First-principles data

| compound | space group | system | experimental value | theory | remark | result |
|---|---|---|---|---|---|---|
| SrSc2Se4 (strontium scandium selenide) | P2/m | tellurium at the strontium position | - | r2SCAN, against HSE06's band edges | - | defect's donor level, below the conduction-band bottom 1.36 eV; defect's acceptor level, above the valence-band top 0.78 eV; defect's deepest level, from the nearer band edge 0.78 eV |
| Ca2Ni3 intermetallic | R-3m | - | - | r²SCAN | - | density 3.81 g/cm³; energy above competing phases 29 meV/atom; cohesive energy 3.71 eV/atom; states at Fermi level 0.71 per eV per atom |
| Gd15CuO24 (gadolinium copper oxide) | R-3 | - | - | HSE | - | theoretical band gap 2.35 eV |
| LaPrNi8Ru2 intermetallic | Pmma | - | - | r²SCAN | 4f moments left out | largest atomic moment 0.97 μB; magnetisation 0.38 T; size of the spin polarisation at Fermi level 35 %; lead of parallel spins over the best other order 9 meV per magnetic atom |
| MnGeO4 | I41md | - | - | r2SCAN+rVV10 | - | net magnetic moment 0.00 μB/atom |
| ScNi3Cu2 intermetallic | P6_3mc | (11-22) slab, spin-restricted | - | r²SCAN | - | surface energy 1.99 J/m2 |
| HfPt6Ag intermetallic | R3m | - | - | r²SCAN | - | density 19.01 g/cm³; cohesive energy 6.00 eV/atom; states at Fermi level 0.70 per eV per atom |
| LaBiO4 (lanthanum bismuth oxide) | P2/c | - | - | r²SCAN | - | bulk modulus 117 GPa |
| SbSeBr | Pnma | - | density 5.57 g/cm³ (298 K, X-ray) | r2SCAN+D4 | - | density 5.29 g/cm³; energy above competing phases -34 meV/atom |
| SrCaLaCu2ZnSi3 | Ama2 | temperature: 1200 | - | PET-MAD | - | difference between the largest and the smallest expansion along the cell's axes, from 300 K to 1200 K, in dynamics under a universal potential 1.6 10⁻⁶/K |
| OsSiTe | Pmn2_1 | - | - | DD-r2SCANH with spin-orbit coupling | - | excess of the least direct gap over the band gap by DD-r2SCANH 0.31 eV |
| KInTe2 (potassium indium telluride) | R-3m | (10-11) slab | - | r2SCAN+rVV10 | perhaps lowered by a distortion | surface energy 0.32 J/m2 |